Computed values

crystal & symmetry & case & functional & result \\
\hline
NbMoS4 & P-6m2 & +1.5% uniaxial strain along [11-20] & DFT-LDA & mean density of states in a window of roughly ±0.2 eV centred on EF 0.439 states/eV per atom \\
cadmium silicon arsenide (CdSiAs₂) & R3m & ε_biax = +2.4% in the (0001) plane & GGA-PBEsol & mean density of states in a window of roughly ±0.2 eV centred on EF 0.267 states/eV per atom; E_strain 8.961 meV/atom; ⟨σ∥⟩ (tension positive) 2.454 GPa \\
BaCdPb₂ & Amm2 & at the lattice parameters of BaCdSn₂ & GGA-PBEsol & mean density of states in a window of roughly ±0.2 eV centred on EF 0.429 states/eV per atom; ⟨vF⟩ 6.059 10⁵ m/s \\
LiSc₂Ga₂ & P4/mbm & ε_biax = -1.2% in the (100) plane & WC & mean density of states in a window of roughly ±0.2 eV centred on EF 0.762 states/eV per atom \\